Calculated properties

5-layer MoS₂ with AbA BcB CaC AbA BcB stacking, sites lettered from the bottom, anions in capitals / LDA (remark: not checked against measurements; the LDA lacks long-range dispersion) / interlayer binding energy per interface 12.60 meV Å⁻²
3-layer stack of BN in Ab Ba Ab stacking, sites lettered from the bottom, anions in capitals / r2SCAN+rVV10 (remark: not checked against measurements) / interlayer binding energy per interface 20.59 meV Å⁻² / electrostatic potential jump from the vacuum below to the vacuum above 0.0 mV / P_2D (out of plane, positive upward) 0.000 pC/m